First-principles data

[r²SCAN] SrLa2Au3 (P4/mmm): imaginary part of the dielectric constant due to interband transitions at 0.5 eV = 53, imaginary part of the dielectric constant due to interband transitions at 0.75 eV = 39, imaginary part of the dielectric constant due to interband transitions at 1 eV = 27, imaginary part of the dielectric constant due to interband transitions at 1.25 eV = 17, imaginary part of the dielectric constant due to interband transitions at 1.5 eV = 12, imaginary part of the dielectric constant due to interband transitions at 2 eV = 13
[r²SCAN] ZrSb (Cmcm): 4d orbital population per Zr atom (occupied states) = 3.1, occupied Zr 4d band center relative to the Fermi level = -1.82 eV, 5s orbital population per Sb atom (occupied states) = 1.5, occupied Sb 5s band center relative to the Fermi level = -9.55 eV, 5p orbital population per Sb atom (occupied states) = 3.6, occupied Sb 5p band center relative to the Fermi level = -2.92 eV
[r²SCAN] Mg2NiSi (P63/mmc): unscreened Drude plasma frequency ħω_p = 4.93 eV, lowest principal unscreened plasma frequency = 3.21 eV, lowest plasmon energy = 15.55 eV, solar-weighted absorptance of an optically thick sample = 47 %, T_vis of a 10 nm film = 24 %, width of the hyperbolic region = 0.23 eV
[r2SCAN+rVV10] W2TeSe2S (P3m1): 5d orbital population per W atom (occupied states) = 5.0, occupied W 5d band center relative to the valence band maximum = -3.45 eV, 5s orbital population per Te atom (occupied states) = 1.8, occupied Te 5s band center relative to the valence band maximum = -11.46 eV, 5p orbital population per Te atom (occupied states) = 4.1, occupied Te 5p band center relative to the valence band maximum = -3.48 eV
[r²SCAN] Ni4RhPd4 (I4/mmm): elastic stiffness constant C11 = 284 GPa, elastic stiffness constant C12 = 143 GPa, elastic stiffness constant C13 = 166 GPa, elastic stiffness constant C33 = 251 GPa, elastic stiffness constant C44 = 112 GPa, elastic stiffness constant C66 = 55.9 GPa
[r²SCAN] Ra2LuTaO6 (Fm-3m): Bader partial charge averaged over Ra sites = 1.61 e, Bader partial charge averaged over Lu sites = 2.19 e, Bader partial charge averaged over Ta sites = 2.98 e, Bader partial charge averaged over O sites = -1.40 e
[r²SCAN] CaB4O6F2 (P-1): energy separation ΔE to the next valence band = 0.01 eV
[r²SCAN] Zr3ON (R-3): unscreened Drude plasma frequency ħω_p = 2.97 eV, lowest principal unscreened plasma frequency = 2.61 eV, lowest plasmon energy = 14.30 eV, solar-weighted absorptance of an optically thick sample = 49 %, T_vis of a 10 nm film = 32 %, width of the hyperbolic region = 0.00 eV